First-principles data

Q: What does HSE06 give for CdZn2HgSeTe3 (space group Cm) (+2% biaxial strain in the (001) plane, other dimensions held)?
A: The calculated Eg is 1.04 eV.

Task: estimate the PBEsol result for MgIn2Se4 (space group I-42m).
Answer: formation enthalpy -0.71 eV per atom

Task: estimate the PBEsol result for Ca2Ba2SiGeO8 (space group Pm).
Answer: calculated minimum direct band gap 4.155 eV

Q: What does optB88-vdW give for Ir3V (space group P63/mmc)?
A: The calculated Eg is 0.00 eV.

Task: estimate the HSE06 result for Y4P3Sb (space group Cmmm).
Answer: calculated Eg 0.00 eV

Q: What does r²SCAN give for AuAl2S3I (space group Cm)?
A: The formation enthalpy is -0.89 eV per atom.

Q: What does PBEsol give for GaPtZrLi (space group F-43m) (remark: without LO-TO splitting)?
A: The highest phonon wavenumber at q = 0 (without LO–TO splitting) is 390 1/cm.

Task: estimate the r²SCAN result for Sr6AsN (space group C2/m) (-3% uniaxial strain along [100]) (remark: without LO-TO splitting).
Answer: highest phonon wavenumber at q = 0 (without LO–TO splitting) 285 1/cm

Q: What does rVV10 give for SnCdS2 (space group P63mc)?
A: The directionally averaged hole effective mass (harmonic mean) is 1.025 m_e, the polycrystalline shear modulus in the Voigt-Reuss-Hill approximation is 9.53 GPa, the Hill Young's modulus EH is 26.35 GPa, the C11 is 50.57 GPa and the C12 is 34.20 GPa.

Task: estimate the HSE06 result for RbCsY2Se4 (space group P-6m2).
Answer: calculated minimum direct band gap 3.591 eV

Q: What does LDA give for ZrBaAs2O8 (space group P-3)?
A: The calculated minimum direct band gap is 4.082 eV.

Q: What does CHGNet 0.3.0 (machine-learned potential) give for Ga4PSb3 (space group Cm) (-1.6% biaxial strain in the (001) plane)?
A: The strain energy Es is 1.747 meV/atom and the mean in-plane stress (negative in compression) is -0.659 GPa.

Task: estimate the r²SCAN+rVV10+SOC result for CsFrAt2 (space group P4/mmm) (-0.8% biaxial strain in the (001) plane).
Answer: strain energy Es 0.526 meV/atom and mean in-plane stress (negative in compression) -0.206 GPa

Task: estimate the rVV10 result for sulfuric anhydride (space group P21/c) (+3% biaxial strain in the (010) plane, other dimensions held) (remark: without LO-TO splitting).
Answer: highest phonon wavenumber at q = 0 (without LO–TO splitting) 1426 1/cm

Task: estimate the PBEsol result for Pt4IrCo5Gd2 (space group Immm).
Answer: N(E) within ~0.4 eV of EF 1.278 states/eV per atom, spin polarisation of the electronic states near the Fermi level -44.12 %, polycrystalline shear modulus in the Voigt-Reuss-Hill approximation 69.25 GPa, Hill Young's modulus EH 183.6 GPa, highest Gamma-point phonon wavenumber of the calculated cell 257.6 1/cm and largest atomic spin magnetic moment 6.861 Bohr magnetons

Q: What does PET-MAD-S 1.6 (machine-learned potential) give for Pb2FrF5 (space group I4/mmm)?
A: The formation enthalpy is -2.65 eV per atom.

Task: estimate the PBEsol result for CuPdMgSi (space group F-43m).
Answer: lowest Γ-point phonon frequency excluding acoustic modes (imaginary reported as negative) 107.1 1/cm

Task: estimate the r²SCAN result for Sn3TiS7Se (space group R3m).
Answer: average volume per atom 23.4 Å³/atom

Q: What does LDA give for GeBi2Te4 (space group R3m)?
A: The lowest Γ-point phonon frequency excluding acoustic modes (imaginary reported as negative) is 35.46 1/cm.

Task: estimate the r²SCAN+D3(BJ) result for VNa2KO4 (space group I-42m) (remark: without LO-TO splitting).
Answer: highest phonon wavenumber at q = 0 (without LO–TO splitting) 837 1/cm

Q: What does r²SCAN+D4 give for AgAlSiTe4 (space group I-4)?
A: The ⟨ε∞⟩ is 8.581 and the polarization-averaged long-wavelength refractive index is 2.929.

Q: What does HSE06 give for FePd7 (space group Fm-3m)?
A: The formation enthalpy is -0.21 eV per atom.

Q: What does r²SCAN give for BaCaPF (space group P4/nmm)?
A: The formation enthalpy is -2.34 eV per atom.

Q: What does r²SCAN+rVV10 give for tantalum(V) oxide (space group Pmmn) (+1.6% biaxial strain in the (100) plane)?
A: The strain energy Es is 8.054 meV/atom and the mean in-plane stress (negative in compression) is 5.627 GPa.

Task: estimate the r²SCAN result for InNaRb2Cl4 (space group P2/m).
Answer: directionally averaged hole effective mass (harmonic mean) 1.571 m_e

Task: estimate the LDA result for Zn6Se5S (space group P31m).
Answer: calculated Eg 1.20 eV

Task: estimate the HSE06 result for VSrO2 (space group R-3m) (on the lattice of CaVO2) (remark: doubtful).
Answer: calculated Eg 1.11 eV

Q: What does vdW-DF-cx give for LaCl2I (space group R-3m)?
A: The directionally averaged hole effective mass (harmonic mean) is 1.284 m_e, the polycrystalline shear modulus in the Voigt-Reuss-Hill approximation is 9.56 GPa, the Hill Young's modulus EH is 25.53 GPa, the C11 is 65.58 GPa and the C12 is 49.45 GPa.

Task: estimate the r²SCAN+rVV10 result for ZrHf3Se8 (space group P-3m1) (at 4 GPa).
Answer: lowest Γ-point phonon frequency excluding acoustic modes (imaginary reported as negative) 23.20 1/cm

Q: What does r²SCAN+D3(BJ) give for In4CdP4Se (space group R3m)?
A: The average volume per atom is 26.0 Å³/atom.

Q: What does r²SCAN give for Pd2Rb4As3P (space group Pm) (remark: doubtful)?
A: The average electron effective mass is 0.87 m_e.

Task: estimate the PET-MAD-S 1.6 (machine-learned potential) result for CdFr2Te2 (space group Ibam).
Answer: polycrystalline shear modulus in the Voigt-Reuss-Hill approximation 7.55 GPa, Hill Young's modulus EH 19.17 GPa, Poisson's ratio νH in the Hill approximation 0.270, longitudinal wave velocity of the polycrystalline aggregate 2.064 km/s, transverse elastic wave velocity in the polycrystal 1.158 km/s and θD from elastic constants 105.5 K